Calculated properties

amorphous Si56B23P16Ge5 oxide was studied in r2SCAN (remark: a learned potential made the glass), where its zero-frequency dielectric constant equals 3.889. Within r2SCAN, a-(ZnO)₀.₅₃₃(In₂O₃)₀.₂₁₂(SiO₂)₀.₂₅₅ (remark: a learned potential made the glass) is found to have a zero-frequency dielectric constant of 11.770. Within r2SCAN, amorphous Zr50Si31Al19 (remark: a learned potential made the glass; not converged) is found to have a thermoelectric power (TEP) at room temperature of -0.1 uV/K. Within r2SCAN+rVV10, a-(TiO₂)₀.₅₁(MgO)₀.₄₉ (remark: a learned potential made the glass) is found to have a vibrational specific heat (harmonic, T = 500 K) of 0.910 kJ/(kg K) and a vibrational specific heat (harmonic, T = 600 K) of 0.944 kJ/(kg K). a-(HfO₂)₀.₆₁₁(Nb₂O₅)₀.₁₆₈(SiO₂)₀.₁₉₂(Al₂O₃)₀.₀₃ was studied in r2SCAN (remark: a learned potential made the glass), where its zero-frequency dielectric constant equals 14.908. a-Ge₁₂Sb₇Te₈₁ (at.%) was studied in r2SCAN+D3 (remark: a learned potential made the glass), where its formation energy E_f equals 0.062 eV atom⁻¹. amorphous Ti76Zn17Ta7 oxide was studied in r2SCAN+rVV10 (remark: a learned potential made the glass), where its ρ equals 4.59 g/cc. Within r2SCAN+rVV10, amorphous Hf57Si43 oxynitride with 12% N (remark: a learned potential made the glass) is found to have a vibrational specific heat (harmonic, T = 100 K) of 0.135 kJ/(kg K), a vibrational specific heat (harmonic, T = 150 K) of 0.203 kJ/(kg K), a vibrational specific heat (harmonic, T = 200 K) of 0.260 kJ/(kg K), a vibrational specific heat (harmonic, T = 250 K) of 0.305 kJ/(kg K), a vibrational specific heat (harmonic, T = 300 K) of 0.341 kJ/(kg K) and a vibrational specific heat (harmonic, T = 400 K) of 0.391 kJ/(kg K).